When Ba2Pd3P (Pmm2) is calculated with PET-OMat-S (machine-learned potential), the shear modulus (Hill average) is 19.36 GPa, the Young's modulus (Hill average) is 51.75 GPa, the Poisson's ratio (Hill average) is 0.337, the longitudinal speed of sound in a polycrystal is 3.440 km/s, the transverse speed of sound in a polycrystal is 1.707 km/s and the elastic Debye temperature is 192.5 K.

When K4InIBr4 (I4/m) is calculated with DFT-PBEsol, the shear modulus (Hill average) is 7.32 GPa, the Young's modulus (Hill average) is 19.00 GPa, the elastic constant C11 is 32.40 GPa, the elastic constant C12 is 9.35 GPa, the elastic constant C13 is 4.93 GPa and the elastic constant C33 is 38.01 GPa.